Simulation summary

- In2GaAlP4 in P3m1: HSE06@PBE calculated bandgap energy 1.39 eV; vs measured: Al0.25Ga0.25In0.5P (alloy, F-43m): band gap 2.25 eV (disordered alloy, at direct-indirect crossover composition)